| formula | symmetry | theory | remark | theoretical E_gap [eV] |
|---|---|---|---|---|
| Ag3PtF7 | Cm | DFT-HSE06 | - | 2.8 |
| Co2PtS4 | Fd-3m | DFT-HSE06 | - | 0.0 |
| Na2MoF5 | C2/c | DFT-HSE06 | - | 4.0 |
| TlInSn2Br6 | R3 | DFT-HSE06 | - | 3.3 |
| Ba3Th2NpN6 | C2/m | DFT-HSE06 | - | 0.0 |
| Ag2NiPdO4 | P2/m | DFT-HSE06 | - | 0.7 |
| InSbTe2 | P21/m | DFT-HSE06 | - | 0.0 |
| NdCr4Al8 | I4/mmm | DFT-r2SCAN | 4f levels left out | 0.0 |
| C8H8N4O2 | P-1 | DFT-HSE06 | - | 3.8 |
| Mg8ZnN6 | P6_3/mcm | DFT-HSE06 | - | 2.2 |
| FePd6Pt | P4/mmm | DFT-HSE06 | - | 0.0 |
| FePd7 | Fm-3m | DFT-r2SCAN | - | 0.0 |